- CdIrO<sub>6</sub>Sn (space group P312): r²SCAN ΔH<sub>f</sub> -1.17 eV/atom
- NbO<sub>6</sub>TiV (space group P2<sub>1</sub>): r²SCAN ΔH<sub>f</sub> -3.00 eV/atom
- C<sub>4</sub>Nb<sub>3</sub> (space group Pm-3m): r²SCAN ΔH<sub>f</sub> 0.11 eV/atom
- InAlO3 (space group P63/mmc): r²SCAN ΔH<sub>f</sub> -2.55 eV/atom
- Co<sub>2</sub>MoTe<sub>6</sub> (space group P-31m): r²SCAN ΔH<sub>f</sub> -0.12 eV/atom
- ScHf3 (space group P63/mmc): r²SCAN ΔH<sub>f</sub> 0.01 eV/atom
- Al5C3O (space group P63mc): r²SCAN ΔH<sub>f</sub> -0.52 eV/atom
- NaRb<sub>2</sub>S<sub>2</sub>SbSe<sub>2</sub> (space group Fmm2): r2SCAN+rVV10 ΔH<sub>f</sub> -1.01 eV/atom